Calculated properties

free-standing (110) slab of monoclinic (P21/c) ZrO<sub>2</sub> with 8 cation layers, clean surface, 2×1 supercell
functional: one-shot HSE06 on r2SCAN+rVV10 orbitals and geometries
remark: not checked against measurements; the k-mesh can miss a band edge
EA (bulk band edge, mean of both faces): 1.50 eV

polar orthorhombic (Pca21) Hf0.25Zr0.75O2 with uncompensated vacancies on 3.12% of the O sites, stress-free, one quasi-random Zr24Hf8O62 cell
functional: r2SCAN+rVV10
remark: not checked against measurements
average low-frequency dielectric constant at constant strain: 24.0
mean electronic dielectric constant: 5.41
static dielectric tensor component ε<sub>11</sub> at fixed strain, with 1 along the long axis a: 21.1
κ along b (static, fixed strain): 25.7
low-frequency dielectric constant along [001], the polar axis, at constant strain: 25.2